Relaxed structures from a DFT study of an As vacancy near the interface of Al2O3 on As-terminated GaAs(001)

They can include metastable forms and reference structures, such as a clean host or a free molecule. Learned potentials proposed many of the starting structures, and made any amorphous part.

A periodic cell (Al56As55Ga48H4O78, charge +1), relaxed in r2SCAN:
241
Lattice="11.3358 0 0 0 11.3358 0 -0.0883 -0.3394 31.3893" pbc="T T T"
As 9.631 3.478 0.067
As 3.618 3.541 0.284
As 1.137 6.558 0.293
As 7.533 7.315 0.33
As 0.867 0.4 0.39
H 0.07 5.497 0.517
As 10.313 10.027 0.57
As 4.847 10.148 0.747
As 6.553 0.585 0.939
Ga 8.585 5.297 1.399
Ga 11.161 2.515 1.633
Ga 2.704 5.287 1.71
Ga 5.359 2.674 1.757
Ga 0.035 8.079 1.832
Ga 5.89 8.18 1.891
Ga 2.747 11.015 1.896
Ga 8.569 10.948 2.095
As 7.067 3.975 2.989
As 4.233 6.747 3.079
As 9.838 6.688 3.147
As 1.313 3.856 3.174
As 4.112 1.163 3.303
As 9.933 1.167 3.317
As 1.435 9.492 3.277
As 7.137 9.54 3.475
Ga 5.659 5.315 4.481
Ga 8.393 2.595 4.556
Ga 11.287 5.319 4.576
Ga 2.863 8.081 4.641
Ga 2.685 2.528 4.698
Ga 8.56 8.061 4.74
Ga -0.003 10.976 4.656
Ga 5.583 11.029 4.679
As 7.082 1.119 6.035
As 9.861 3.898 6.038
As 4.205 3.985 6.003
As 1.407 6.688 6.036
As 1.353 1.059 6.117
As 6.988 6.693 6.063
As 4.211 9.555 6.073
As 9.934 9.565 6.092
Ga 5.404 2.321 7.262
Ga 8.652 5.516 7.328
Ga 11.252 2.469 7.511
Ga 2.817 5.341 7.519
Ga 0.042 8.153 7.456
Ga 5.619 8.15 7.511
Ga 2.783 10.962 7.494
Ga 8.494 11.009 7.49
As 4.205 1.066 8.918
As 9.747 1.192 8.939
As 1.373 3.894 8.877
As 4.34 6.632 8.935
As 9.929 6.78 8.916
As 1.399 9.544 8.92
As 7.063 9.58 8.874
Ga 8.175 2.789 10.215
Ga 5.938 5.054 10.193
Ga 2.796 2.517 10.33
Ga 11.299 5.293 10.319
Ga 2.862 8.104 10.331
Ga 8.456 8.162 10.322
Ga 5.692 11.023 10.318
Ga 11.242 11.003 10.291
As 1.378 1.035 11.666
As 7.085 1.136 11.713
As 4.279 3.947 11.662
As 9.787 3.955 11.692
As 1.388 6.709 11.709
As 7.081 6.684 11.698
As 4.242 9.605 11.681
As 9.862 9.57 11.726
Ga 11.22 2.445 12.987
Ga 5.661 2.554 13.112
Ga 2.826 5.319 13.138
Ga 11.26 8.092 13.111
Ga 5.679 8.191 13.053
Ga 2.824 11 13.135
Ga 8.49 11.01 13.187
Ga 8.459 5.353 13.255
As 1.355 3.772 14.388
As 9.942 1.099 14.533
As 4.242 1.179 14.477
As 4.294 6.811 14.49
As 1.377 9.494 14.452
As 7.035 9.545 14.574
As 7.028 3.895 14.667
As 9.91 6.743 14.669
Ga 11.234 5.037 15.883
Ga 2.83 8.179 15.912
Ga 0.104 10.976 15.896
Ga 5.655 11.126 15.887
Ga 2.778 2.494 15.969
Ga 5.49 5.308 16.02
Ga 8.518 2.441 16.071
Ga 8.532 8.241 16.115
As 1.916 6.066 16.99
As 3.7 10.199 17.145
As 9.569 10.159 17.138
As 1.844 0.613 17.382
As 3.689 4.339 17.416
As 7.029 1.024 17.524
As 10.132 3.588 17.476
As 7.05 6.693 17.49
H 5.922 2.104 17.682
H 1.431 6.305 18.404
Al 8.707 5.209 18.572
Al 10.038 9.844 19.408
Al 4.245 10.258 19.497
O 9.744 6.111 19.674
Al 6.399 7.393 19.715
O 10.903 8.331 19.945
O 5.071 8.729 20.01
O 5.315 0.285 20.088
O 8.194 4.331 20.131
O 8.408 10.131 20.113
O 2.24 7.491 20.221
O 2.576 10.31 20.166
Al 7.267 0.121 20.294
O 2.729 1.982 20.255
Al 1.481 0.567 20.409
O 5.48 3.246 20.415
O 5.134 6.254 20.443
Al 1.194 9.071 20.384
O 0.064 10.653 20.406
O 8.254 1.598 20.556
Al 4.445 1.792 20.57
O 0.261 1.959 20.601
O 0.36 4.628 20.608
Al 3.946 7.548 20.699
Al 7.248 3.069 20.805
O 2.848 4.681 20.796
Al 1.552 5.909 20.77
O 7.751 7.741 20.783
Al 1.538 3.264 20.925
Al 9.892 4.755 20.908
Al 9.599 7.419 20.902
Al 4.597 4.696 21.129
Al 9.986 1.658 21.279
Al 7.877 9.23 21.858
O 9.696 3.269 22.059
O 9.612 8.899 22.143
O 7.208 10.913 22.117
O 9.741 6.054 22.156
O 1.07 9.052 22.162
O 1.778 0.611 22.277
O 4.402 1.697 22.342
O 3.771 7.712 22.435
Al 10.94 10.121 22.38
O 10.147 0.402 22.494
O 1.333 6.366 22.493
O 7.012 2.911 22.585
O 4.85 4.531 22.849
O 1.489 3.437 22.872
O 4.155 10.239 22.948
Al 3.411 0.384 23.017
Al 2.077 7.91 23.011
O 6.69 8.515 23.165
Al 4.947 8.801 23.263
Al 5.452 2.607 23.44
Al 8.572 3.062 23.412
Al 1.351 1.794 23.558
Al 7.516 0.222 23.747
Al 1.321 5.052 23.679
Al 9.54 5.936 23.877
O 8.64 1.548 24.228
O 11.214 10.332 24.186
O 6.016 0.937 24.362
O 8.503 4.51 24.368
Al 10.051 0.409 24.523
O 2.744 1.127 24.494
O 8.76 7.386 24.458
O -0.03 1.803 24.599
Al 4.607 5.057 24.583
O 11.106 5.36 24.622
O 2.761 5.601 24.58
O 8.661 10.412 24.56
O 2.066 8.478 24.67
Al 6.745 7.66 24.818
O 4.96 3.32 24.947
O 4.932 8.23 24.935
O 6.293 5.928 25.026
Al 9.122 8.885 25.337
Al 0.786 9.517 25.396
Al 7.512 4.89 25.838
Al 3.493 8.994 25.804
Al 5.616 0.361 25.994
O 4.254 10.589 25.95
Al 2.858 0.539 26.18
O 7.578 8.511 26.267
O 10.733 8.749 26.29
Al -0.01 1.988 26.374
Al 10.829 5.107 26.436
Al 2.729 6.03 26.367
O 1.912 10.343 26.403
O 10.311 0.522 26.506
O 4.144 5.035 26.487
O 9.012 5.615 26.618
Al 4.736 3.385 26.722
O 4.464 1.512 26.837
O 1.709 1.863 26.825
O 6.991 0.052 26.93
O 10.634 3.468 26.963
O 6.563 3.834 26.965
O 1.125 5.619 26.956
O 3.169 7.676 26.968
Al 7.718 8.394 27.994
Al 11.122 8.686 28.103
Al 10.334 0.325 28.275
O 3.772 3.148 28.429
Al 8.851 5.646 28.397
O 7.437 6.728 28.507
Al 6.947 0.134 28.644
Al 1.721 2.355 28.57
O 9.414 8.603 28.623
Al 4.45 1.393 28.74
Al 6.821 3.565 28.735
O 10.554 5.502 28.732
O 1.042 7.618 28.685
O 0.195 10.344 28.672
O 11.204 1.777 28.753
Al 2.962 7.704 28.761
O 8.493 4.008 28.885
Al 1.047 5.736 28.886
O 5.146 -0.243 29.004
O 6.244 1.924 28.996
O 8.807 0.018 29.118
O 2.665 0.89 29.081
Al 10.554 3.545 29.081
O 2.909 5.896 29.078
O 1.08 3.897 29.151
O 7.115 9.529 29.232
O 4.849 7.784 29.298
O 5.67 4.854 29.408
O 2.947 9.426 29.383
Al 3.907 4.489 29.628
Al 1.754 10.743 29.553
Al 6.112 6.564 29.745
Al 4.763 9.541 29.739
Al 8.809 9.732 29.952
H 6.848 0.415 30.875

A periodic cell (Al56As55Ga48H4O78, charge -1), relaxed in r2SCAN:
241
Lattice="11.3358 0 0 0 11.3358 0 -0.0883 -0.3394 31.3893" pbc="T T T"
As 9.53 3.475 0.211
As 3.595 3.577 0.296
As 1.11 6.589 0.305
As 0.826 0.451 0.411
As 7.49 7.354 0.362
H 0.033 5.54 0.522
As 10.271 10.072 0.587
As 4.817 10.192 0.752
As 6.522 0.633 0.937
Ga 8.497 5.342 1.51
Ga 2.654 5.308 1.75
Ga 11.112 2.553 1.755
Ga 5.342 2.731 1.792
Ga -0.004 8.108 1.851
Ga 5.853 8.238 1.938
Ga 2.721 11.06 1.917
Ga 8.523 10.99 2.129
As 7.026 3.996 3.083
As 4.202 6.769 3.088
As 1.247 3.902 3.236
As 9.8 6.725 3.175
As 4.09 1.21 3.311
As 1.398 9.529 3.279
As 9.864 1.197 3.392
As 7.094 9.611 3.525
Ga 5.6 5.36 4.567
Ga 2.827 8.103 4.638
Ga 2.672 2.57 4.719
Ga 8.353 2.616 4.721
Ga 11.152 5.313 4.678
Ga 11.293 11 4.683
Ga 8.501 8.079 4.766
Ga 5.578 11.151 4.77
As 4.188 3.948 6.026
As 1.34 6.72 6.012
As 4.174 9.601 6.044
As 1.33 1.085 6.114
As 7.016 6.691 6.089
As 9.894 9.583 6.1
As 6.949 1.267 6.227
As 9.691 4.016 6.231
Ga 2.782 5.355 7.428
Ga 5.599 8.166 7.42
Ga 11.243 2.552 7.468
Ga -0.007 8.151 7.468
Ga 2.767 10.98 7.498
Ga 8.396 11.01 7.456
Ga 5.549 2.77 7.782
Ga 8.193 5.347 7.861
As 4.326 6.63 8.827
As 4.187 1.044 8.876
As 9.92 1.014 8.861
As 1.416 3.878 8.87
As 9.918 6.777 8.88
As 1.448 9.476 8.89
As 7.064 9.524 8.873
Ga 6.076 4.808 9.372
Ga -0.004 5.32 10.228
Ga 5.643 10.966 10.235
Ga 2.854 2.475 10.338
Ga 2.91 8.043 10.301
Ga 8.478 8.095 10.345
Ga 0.017 10.88 10.303
Ga 8.722 2.229 10.549
As 4.433 3.99 11.466
As 7.017 6.54 11.541
As 1.41 1.003 11.674
As 9.88 3.972 11.713
As 1.427 6.661 11.695
As 4.276 9.545 11.681
As 9.886 9.528 11.734
As 7.05 1.006 11.754
Ga 11.287 2.414 13.009
Ga 5.666 2.599 13.034
Ga 2.937 5.247 13.024
Ga 5.759 8.088 12.971
Ga 11.296 8.046 13.089
Ga 2.863 10.958 13.113
Ga 8.404 5.366 13.185
Ga 8.52 10.929 13.216
As 4.296 1.162 14.435
As 1.434 3.756 14.365
As 1.403 9.46 14.442
As 9.961 1.074 14.532
As 4.323 6.772 14.452
As 7.055 3.862 14.646
As 9.928 6.689 14.632
As 7.045 9.47 14.565
Ga 11.277 5.005 15.846
Ga 2.828 2.457 15.937
Ga 2.865 8.137 15.877
Ga 0.129 10.947 15.877
Ga 5.689 11.093 15.856
Ga 5.503 5.271 15.978
Ga 8.544 2.421 16.059
Ga 8.56 8.191 16.082
As 1.96 6.02 16.989
As 9.588 10.12 17.112
As 3.724 10.175 17.119
As 1.874 0.59 17.362
As 3.732 4.293 17.405
As 7.058 0.988 17.522
As 10.153 3.579 17.465
As 7.055 6.667 17.472
H 5.949 2.062 17.703
H 1.456 6.221 18.412
Al 8.718 5.202 18.544
Al 10.052 9.846 19.378
Al 4.257 10.268 19.464
O 9.749 6.113 19.648
Al 6.405 7.392 19.683
O 10.913 8.332 19.933
O 5.087 8.74 19.99
O 5.311 0.298 20.075
O 8.204 4.332 20.118
O 8.43 10.143 20.106
O 2.594 10.312 20.15
Al 7.277 0.132 20.247
O 2.735 1.996 20.241
O 2.258 7.507 20.194
Al 1.497 0.569 20.381
O 5.487 3.262 20.416
O 5.138 6.265 20.437
Al 1.208 9.079 20.357
O 0.08 10.653 20.378
O 8.254 1.609 20.56
Al 4.451 1.806 20.555
O 0.269 1.959 20.606
O 0.364 4.634 20.592
Al 1.561 5.92 20.719
Al 3.959 7.568 20.682
Al 7.254 3.081 20.805
O 2.853 4.687 20.773
O 7.748 7.751 20.759
Al 1.543 3.274 20.906
Al 9.895 4.758 20.885
Al 9.595 7.424 20.87
Al 4.598 4.71 21.124
Al 9.986 1.661 21.275
Al 7.876 9.239 21.836
O 9.703 3.277 22.054
O 9.726 6.062 22.125
O 9.608 8.886 22.122
O 1.078 9.058 22.135
O 7.199 10.918 22.093
O 1.813 0.609 22.253
O 4.413 1.722 22.331
O 1.354 6.375 22.448
O 3.777 7.728 22.419
Al 10.935 10.101 22.35
O 10.136 0.374 22.459
O 7.016 2.951 22.588
O 1.498 3.451 22.855
O 4.836 4.552 22.851
O 4.177 10.252 22.943
Al 3.44 0.399 23.012
Al 2.081 7.917 22.989
O 6.691 8.517 23.156
Al 4.952 8.806 23.257
Al 5.45 2.643 23.438
Al 8.58 3.085 23.414
Al 1.378 1.797 23.516
Al 1.327 5.076 23.645
Al 7.496 0.232 23.725
Al 9.533 5.971 23.844
O 8.64 1.548 24.188
O 11.177 10.285 24.16
O 6.007 0.958 24.352
O 8.517 4.539 24.369
Al 10.039 0.385 24.474
O 2.759 1.149 24.481
O -0.016 1.727 24.514
O 8.755 7.407 24.454
O 8.635 10.417 24.543
Al 4.601 5.081 24.598
O 11.117 5.443 24.56
O 2.741 5.616 24.586
O 2.058 8.483 24.647
Al 6.745 7.676 24.822
O 4.926 8.239 24.93
O 4.97 3.346 24.954
O 6.304 5.944 25.032
Al 9.116 8.904 25.342
Al 0.771 9.511 25.381
Al 3.477 9.01 25.794
Al 7.534 4.917 25.856
O 4.245 10.604 25.933
Al 5.597 0.388 25.989
Al 2.845 0.556 26.174
Al -0.027 1.986 26.27
Al 10.829 5.106 26.347
O 7.576 8.522 26.274
O 10.722 8.77 26.295
Al 2.697 6.039 26.388
O 1.906 10.35 26.365
O 10.302 0.527 26.477
O 4.134 5.064 26.476
O 9.037 5.648 26.644
Al 4.737 3.414 26.738
O 10.611 3.468 26.674
O 4.433 1.532 26.825
O 1.661 1.85 26.823
O 6.969 0.081 26.926
O 6.568 3.87 26.977
O 1.079 5.637 26.972
O 3.137 7.698 26.96
Al 7.714 8.407 28.007
Al 11.105 8.741 28.114
Al 10.291 0.388 28.258
O 3.802 3.192 28.414
Al 8.856 5.638 28.426
O 7.441 6.74 28.525
Al 6.911 0.159 28.645
Al 1.596 2.354 28.567
O 9.401 8.648 28.63
Al 4.409 1.432 28.745
O 1.008 7.646 28.683
O 0.175 10.41 28.661
O 11.098 1.873 28.767
Al 6.8 3.591 28.759
Al 2.933 7.731 28.76
O 8.476 4.009 28.927
O 10.526 5.471 28.878
Al 1.009 5.755 28.918
O 5.102 -0.215 28.991
O 6.216 1.946 28.987
O 8.773 0.055 29.104
O 2.612 0.936 29.079
O 2.88 5.916 29.05
O 1.058 3.907 29.212
O 7.092 9.558 29.22
O 4.82 7.814 29.293
Al 10.517 3.593 29.411
O 5.652 4.89 29.415
O 2.908 9.456 29.379
Al 3.886 4.514 29.639
Al 1.721 10.781 29.593
Al 6.098 6.598 29.767
Al 4.726 9.573 29.751
Al 8.781 9.778 29.964
H 6.83 0.438 30.869

A periodic cell (Al56As55Ga48H4O78, charge +3), relaxed in r2SCAN:
241
Lattice="11.3358 0 0 0 11.3358 0 -0.0883 -0.3394 31.3893" pbc="T T T"
As 10.106 4.025 0.232
As 3.542 3.562 0.312
As 1.099 6.565 0.328
As 0.817 0.406 0.4
H 11.26 5.273 0.423
As 7.474 7.342 0.36
As 10.261 10.034 0.597
As 4.793 10.158 0.751
As 6.493 0.586 0.957
Ga 8.45 5.422 1.584
Ga 11.237 2.475 1.743
Ga 5.292 2.684 1.76
Ga 2.642 5.292 1.764
Ga 11.308 8.072 1.854
Ga 5.821 8.203 1.911
Ga 2.704 11.023 1.907
Ga 8.502 10.937 2.122
As 7.01 3.958 3.029
As 4.177 6.764 3.097
As 9.798 6.718 3.237
As 4.067 1.18 3.307
As 9.856 1.191 3.325
As 1.252 3.893 3.283
As 1.389 9.494 3.277
As 7.087 9.529 3.506
Ga 5.639 5.38 4.513
Ga 8.396 2.65 4.637
Ga 11.295 10.995 4.644
Ga 2.669 2.545 4.725
Ga 11.138 5.292 4.725
Ga 2.803 8.085 4.654
Ga 5.543 11.046 4.666
Ga 8.494 8.06 4.819
As 7.061 1.113 6.027
As 4.187 4.01 6
As 1.352 6.689 6.044
As 4.148 9.598 6.043
As 1.303 1.088 6.106
As 6.98 6.67 6.126
As 9.909 9.579 6.089
As 9.639 4 6.25
Ga 5.349 2.296 7.2
Ga 5.579 8.191 7.422
Ga 11.215 2.55 7.46
Ga 2.783 5.358 7.508
Ga 11.289 8.11 7.469
Ga 2.725 10.976 7.482
Ga 8.444 10.974 7.477
Ga 8.034 5.241 7.891
As 4.191 1.059 8.892
As 9.893 1.053 8.861
As 1.373 3.896 8.867
As 4.264 6.745 8.867
As 9.823 6.711 8.862
As 1.384 9.503 8.885
As 7.056 9.541 8.858
Ga 5.994 5.305 9.946
Ga 11.302 5.35 10.247
Ga 2.84 2.551 10.305
Ga 2.848 8.14 10.321
Ga 8.527 8.172 10.307
Ga 0.007 10.95 10.297
Ga 5.69 10.992 10.254
Ga 8.699 2.29 10.536
As 4.42 4.01 11.5
As 1.435 1.054 11.644
As 9.883 3.987 11.726
As 1.406 6.708 11.683
As 7.111 6.721 11.661
As 4.262 9.616 11.666
As 9.904 9.581 11.722
As 7.059 1.05 11.753
Ga -0.022 2.445 13.014
Ga 2.916 5.322 13.04
Ga 5.704 8.193 13.025
Ga 5.693 2.624 13.06
Ga 11.29 8.095 13.09
Ga 2.872 11.027 13.112
Ga 8.435 5.357 13.229
Ga 8.528 10.962 13.211
As 4.282 1.226 14.431
As 1.441 3.806 14.352
As 1.423 9.505 14.403
As 9.96 1.103 14.518
As 4.322 6.818 14.453
As 9.927 6.736 14.616
As 7.04 9.547 14.575
As 7.051 3.904 14.656
Ga 11.28 5.059 15.84
Ga 0.19 11.036 15.829
Ga 5.677 -0.167 15.86
Ga 2.824 2.524 15.949
Ga 2.866 8.199 15.879
Ga 5.503 5.324 15.999
Ga 8.563 2.463 16.053
Ga 8.498 8.183 16.07
As 1.943 6.101 16.958
As 9.847 9.893 17.093
As 3.735 10.225 17.114
As 1.885 0.644 17.352
As 10.19 3.604 17.436
As 3.708 4.372 17.406
As 7.11 1.003 17.477
As 7.062 6.676 17.486
H 6.059 2.106 17.701
H 1.445 6.354 18.363
Al 8.738 5.198 18.552
Al 10.047 9.848 19.435
Al 4.257 10.258 19.48
O 9.749 6.108 19.666
Al 6.399 7.391 19.712
O 10.905 8.33 19.954
O 5.07 8.724 19.992
O 5.341 0.284 20.07
O 8.218 4.303 20.095
O 8.416 10.133 20.078
O 2.584 10.312 20.145
O 2.738 1.972 20.248
O 2.242 7.486 20.213
Al 7.274 0.103 20.325
Al 1.492 0.563 20.427
O 5.486 3.241 20.4
O 5.14 6.25 20.439
Al 1.203 9.067 20.379
O 0.074 10.655 20.393
O 8.255 1.584 20.55
Al 4.455 1.784 20.567
O 0.268 1.953 20.599
O 0.363 4.624 20.598
Al 3.948 7.544 20.695
Al 7.255 3.062 20.79
O 2.851 4.678 20.787
Al 1.554 5.906 20.77
O 7.751 7.741 20.779
Al 1.544 3.261 20.917
Al 9.897 4.747 20.901
Al 9.6 7.412 20.897
Al 4.6 4.689 21.12
Al 9.992 1.65 21.277
Al 7.872 9.2 21.885
O 9.697 3.262 22.051
O 9.732 6.046 22.146
O 9.612 8.892 22.14
O 7.218 10.888 22.12
O 1.078 9.056 22.157
O 1.788 0.603 22.282
O 4.41 1.688 22.336
O 3.771 7.705 22.432
Al 10.943 10.108 22.389
O 10.154 0.39 22.49
O 1.327 6.366 22.489
O 7.014 2.906 22.57
O 4.846 4.509 22.842
O 1.49 3.433 22.866
Al 3.421 0.381 23.026
Al 2.077 7.907 23.011
O 4.155 10.23 22.954
O 6.684 8.497 23.174
Al 4.941 8.79 23.269
Al 5.453 2.615 23.428
Al 8.57 3.053 23.401
Al 1.355 1.792 23.554
Al 1.317 5.048 23.668
Al 7.51 0.211 23.753
Al 9.527 5.929 23.864
O 8.638 1.538 24.219
O 11.207 10.318 24.192
O 6.01 0.928 24.359
O 8.495 4.501 24.359
Al 10.047 0.398 24.514
O 2.747 1.131 24.499
O 8.754 7.375 24.464
O -0.029 1.794 24.593
Al 4.603 5.047 24.575
O 11.096 5.356 24.612
O 2.762 5.595 24.568
O 8.655 10.401 24.564
O 2.063 8.467 24.675
Al 6.735 7.651 24.83
O 4.926 8.226 24.945
O 4.988 3.321 24.951
O 6.277 5.919 25.025
Al 9.115 8.875 25.346
Al 0.781 9.503 25.401
Al 7.494 4.874 25.822
Al 3.489 8.99 25.81
Al 5.61 0.36 25.991
O 4.245 10.589 25.959
Al 2.85 0.529 26.18
Al 2.723 6.033 26.346
O 7.574 8.493 26.282
O 10.727 8.739 26.3
Al -0.009 1.975 26.359
Al 10.816 5.119 26.415
O 1.903 10.335 26.409
O 10.302 0.523 26.509
O 4.124 5.02 26.492
O 8.986 5.584 26.621
Al 4.733 3.379 26.721
O 4.46 1.515 26.846
O 1.699 1.849 26.838
O 6.984 0.053 26.932
O 1.118 5.624 26.939
O 10.637 3.468 26.953
O 6.563 3.835 26.983
O 3.16 7.669 26.976
Al 7.713 8.376 28.007
Al 11.112 8.684 28.11
Al 10.317 0.326 28.275
Al 8.83 5.616 28.395
O 3.744 3.135 28.454
O 7.434 6.709 28.539
Al 6.934 0.119 28.644
Al 1.745 2.361 28.573
O 9.406 8.601 28.638
Al 4.443 1.381 28.743
Al 6.821 3.55 28.741
O 10.542 5.496 28.693
O 1.027 7.608 28.699
O 0.178 10.345 28.683
O 11.166 1.787 28.772
Al 1.039 5.732 28.849
Al 2.95 7.698 28.768
Al 10.556 3.545 28.93
O 8.52 3.957 28.925
O 5.136 -0.253 29.006
O 6.237 1.915 29.018
O 8.792 0.029 29.137
O 2.655 0.885 29.101
O 1.062 3.899 29.12
O 2.888 5.893 29.111
O 7.108 9.522 29.238
O 4.836 7.778 29.308
O 5.662 4.832 29.431
O 2.927 9.42 29.392
Al 3.89 4.483 29.648
Al 1.739 10.741 29.553
Al 4.743 9.535 29.741
Al 6.091 6.551 29.759
Al 8.798 9.736 29.953
H 6.808 0.388 30.894

A periodic cell (Al56As55Ga48H4O78, charge +2, net moment 1 μB), relaxed in r2SCAN:
241
Lattice="11.3358 0 0 0 11.3358 0 -0.0883 -0.3394 31.3893" pbc="T T T"
As 10.108 4.01 0.212
As 3.549 3.568 0.307
As 1.18 6.644 0.304
As 0.821 0.403 0.398
H 11.217 5.159 0.385
As 7.475 7.337 0.358
As 10.264 10.032 0.595
As 4.794 10.155 0.752
As 6.493 0.585 0.956
Ga 8.461 5.412 1.578
Ga 11.239 2.477 1.745
Ga 5.295 2.689 1.761
Ga 2.646 5.312 1.752
Ga -0.002 8.074 1.85
Ga 5.825 8.199 1.915
Ga 2.704 11.021 1.911
Ga 8.507 10.937 2.121
As 7.015 3.961 3.029
As 4.187 6.76 3.103
As 9.812 6.718 3.222
As 4.071 1.181 3.306
As 9.862 1.191 3.323
As 1.261 3.899 3.269
As 1.39 9.502 3.286
As 7.094 9.528 3.505
Ga 5.648 5.382 4.522
Ga 8.402 2.65 4.639
Ga 2.672 2.552 4.722
Ga 11.147 5.293 4.719
Ga 2.811 8.089 4.656
Ga 5.55 11.046 4.669
Ga 11.298 11 4.653
Ga 8.507 8.057 4.814
As 7.066 1.115 6.031
As 4.191 4.012 6.004
As 1.357 6.692 6.045
As 4.155 9.6 6.047
As 1.309 1.095 6.109
As 6.993 6.671 6.13
As 9.912 9.581 6.093
As 9.646 4.004 6.249
Ga 5.352 2.296 7.207
Ga 5.589 8.192 7.428
Ga 11.219 2.552 7.467
Ga 2.785 5.36 7.515
Ga 11.293 8.112 7.473
Ga 2.731 10.979 7.487
Ga 8.447 10.976 7.487
Ga 8.039 5.238 7.903
As 4.194 1.061 8.9
As 9.896 1.057 8.872
As 1.374 3.9 8.875
As 4.268 6.748 8.873
As 9.827 6.716 8.867
As 1.387 9.507 8.89
As 7.059 9.544 8.87
Ga 5.993 5.312 9.969
Ga 2.841 2.55 10.316
Ga 11.304 5.354 10.255
Ga 2.848 8.142 10.331
Ga 8.534 8.175 10.322
Ga 0.009 10.948 10.31
Ga 5.69 10.993 10.269
Ga 8.697 2.3 10.545
As 4.419 4.01 11.513
As 1.432 1.058 11.658
As 9.879 4.001 11.731
As 1.406 6.71 11.693
As 7.116 6.729 11.679
As 4.253 9.62 11.679
As 9.908 9.583 11.739
As 7.064 1.052 11.762
Ga -0.034 2.45 13.02
Ga 5.705 8.209 13.04
Ga 5.694 2.622 13.073
Ga 2.915 5.324 13.054
Ga 11.296 8.091 13.11
Ga 2.857 11.023 13.137
Ga 8.532 10.97 13.234
Ga 8.443 5.368 13.254
As 4.29 1.215 14.444
As 1.445 3.799 14.362
As 1.408 9.505 14.44
As 9.98 1.105 14.53
As 4.326 6.817 14.463
As 9.933 6.745 14.65
As 7.056 9.532 14.591
As 7.056 3.901 14.666
Ga 11.286 5.051 15.849
Ga 2.867 8.191 15.89
Ga 0.138 10.978 15.893
Ga 5.692 11.156 15.869
Ga 2.827 2.507 15.96
Ga 5.514 5.324 16.007
Ga 8.56 2.446 16.067
Ga 8.563 8.232 16.123
As 1.952 6.085 16.972
As 3.738 10.216 17.118
As 9.595 10.163 17.128
As 1.881 0.628 17.36
As 10.185 3.601 17.445
As 3.721 4.357 17.41
As 7.059 1.045 17.512
As 7.073 6.689 17.483
H 5.958 2.131 17.663
H 1.454 6.325 18.38
Al 8.733 5.2 18.551
Al 10.045 9.841 19.401
Al 4.256 10.253 19.478
O 9.752 6.106 19.664
Al 6.405 7.385 19.707
O 10.908 8.328 19.939
O 5.075 8.721 19.996
O 5.327 0.278 20.078
O 8.215 4.307 20.1
O 8.414 10.123 20.106
O 2.584 10.305 20.147
O 2.737 1.975 20.248
O 2.246 7.485 20.214
Al 7.273 0.11 20.298
Al 1.49 0.56 20.406
O 5.486 3.238 20.402
O 5.141 6.246 20.438
Al 1.201 9.066 20.375
O 0.071 10.649 20.4
O 8.262 1.585 20.552
Al 4.453 1.783 20.561
O 0.268 1.951 20.594
O 0.366 4.622 20.598
Al 3.952 7.541 20.691
Al 7.256 3.059 20.785
O 2.852 4.675 20.786
Al 1.556 5.904 20.763
O 7.754 7.733 20.778
Al 1.544 3.259 20.913
Al 9.899 4.746 20.895
Al 9.603 7.413 20.891
Al 4.601 4.687 21.116
Al 9.993 1.649 21.27
Al 7.88 9.217 21.855
O 9.702 3.261 22.05
O 9.739 6.045 22.142
O 9.616 8.888 22.139
O 7.209 10.9 22.114
O 1.079 9.05 22.153
O 1.786 0.603 22.273
O 4.408 1.687 22.334
O 3.776 7.703 22.429
Al 10.945 10.11 22.371
O 10.153 0.393 22.489
O 1.333 6.363 22.485
O 7.015 2.906 22.568
O 4.847 4.51 22.839
O 1.49 3.432 22.864
Al 3.417 0.381 23.017
Al 2.082 7.906 23.003
O 4.147 10.228 22.966
O 6.691 8.504 23.164
Al 4.949 8.792 23.261
Al 5.452 2.614 23.423
Al 8.572 3.052 23.395
Al 1.353 1.789 23.546
Al 7.509 0.213 23.743
Al 1.319 5.047 23.665
Al 9.531 5.928 23.859
O 8.638 1.539 24.216
O 11.208 10.318 24.181
O 6.011 0.929 24.359
O 8.498 4.5 24.354
Al 10.047 0.397 24.499
O 2.744 1.128 24.492
O 8.756 7.372 24.459
O -0.03 1.793 24.587
Al 4.603 5.047 24.571
O 11.098 5.354 24.61
O 2.762 5.592 24.569
O 8.655 10.404 24.558
O 2.065 8.464 24.669
Al 6.742 7.651 24.816
O 4.98 3.318 24.946
O 4.932 8.224 24.937
O 6.281 5.919 25.017
Al 9.117 8.877 25.333
Al 0.782 9.504 25.389
Al 7.497 4.874 25.815
Al 3.494 8.986 25.8
Al 5.61 0.357 25.988
O 4.246 10.585 25.959
Al 2.85 0.527 26.173
Al 2.725 6.03 26.349
O 7.578 8.495 26.273
O 10.728 8.74 26.29
Al -0.011 1.973 26.353
Al 10.817 5.115 26.415
O 1.9 10.336 26.4
O 10.303 0.521 26.504
O 4.131 5.022 26.487
O 8.987 5.585 26.615
Al 4.732 3.378 26.716
O 4.459 1.511 26.841
O 1.698 1.849 26.832
O 6.982 0.05 26.932
O 1.118 5.619 26.936
O 10.635 3.464 26.951
O 6.563 3.833 26.973
O 3.164 7.67 26.97
Al 7.716 8.38 27.999
Al 11.114 8.685 28.099
Al 10.319 0.324 28.27
O 3.753 3.137 28.444
Al 8.83 5.619 28.39
O 7.435 6.714 28.532
Al 6.934 0.117 28.644
Al 1.735 2.356 28.568
O 9.409 8.602 28.63
Al 4.442 1.382 28.74
Al 6.819 3.552 28.732
O 10.542 5.496 28.688
O 1.028 7.609 28.684
O 0.18 10.344 28.678
O 11.17 1.783 28.767
Al 2.949 7.698 28.764
Al 10.553 3.543 28.939
O 8.514 3.961 28.912
Al 1.039 5.731 28.852
O 5.135 -0.253 29.008
O 6.238 1.916 29.012
O 8.795 0.03 29.132
O 2.654 0.886 29.096
O 1.062 3.897 29.116
O 2.892 5.888 29.087
O 7.113 9.523 29.232
O 4.835 7.779 29.306
O 5.665 4.836 29.421
O 2.926 9.421 29.384
Al 3.892 4.483 29.639
Al 1.738 10.741 29.554
Al 4.738 9.536 29.742
Al 6.093 6.554 29.756
Al 8.803 9.735 29.95
H 6.808 0.382 30.892
